At the r2SCAN meta-GGA level, the (110) surface of Zr-Ag compound ZrAg₂ (I4/mmm) (top layer ZrAg₂, then ZrAg₂) shows an E_vac − EF of 4.42 eV.

According to r2SCAN meta-GGA, the (110) surface of CaGa (Cmcm) (ending in Ca over Ga) has an E_vac − EF of 2.47 eV.

At the r2SCAN meta-GGA level, the (001) surface of niobium molybdenum oxide (Nb₃MoO₈) (Cm) (top layer O, then O and O) shows an E_vac − EF of 3.08 eV.

At the r2SCAN meta-GGA level, the (0001) surface of Sr-Pt-Al compound SrPt₂Al (R-3m) (top layer Sr, then 3 Pt) shows an E_vac − EF of 2.03 eV.

According to r2SCAN meta-GGA, the (110) surface of lanthanum iron antimonide (LaFe₄Sb₁₂) (Im-3) (top layer half a plane of Sb, then Sb) has an E_vac − EF of 4.78 eV.

According to r2SCAN meta-GGA, the (110) surface of tin phosphide (SnP) (I4mm) (top layer SnP, then SnP) has an E_vac − EF of 4.29 eV.

According to r2SCAN+rVV10, the (001) surface of La4B4Br5 (C2/m) (ending in half a plane of Br over Br and La) has an E_vac − EF of 3.67 eV.

According to r2SCAN meta-GGA, the (10-11) surface of SnGe (P63mc) (ending in half a plane of Sn over Sn and Ge) has an E_vac − EF of 4.02 eV.

At the r2SCAN+rVV10 level, the (001) surface of barium manganese palladium antimonide (Ba₂MnPd₃Sb₄) (P-4m2) (top layer half a plane of Ba, then Sb) shows an E_vac − EF of 2.28 eV.

At the r2SCAN meta-GGA level, the (10-10) surface of La-Au-In compound LaAuIn (P-62m) (top layer La, then Au) shows an E_vac − EF of 2.99 eV.

At the r2SCAN meta-GGA level, kappa-phase Mo₄Zr₉O₃ (11-20) (top layer Mo, then Zr₃Mo₂O) shows an E_vac − EF of 3.46 eV.

According to r2SCAN meta-GGA, the (110) surface of Sr-Al compound Sr₈Al₇ (P2₁3) (top layer Sr, then Sr (out of SrAl), Sr, Al (out of SrAl) and 2 Al) has an E_vac − EF of 2.47 eV.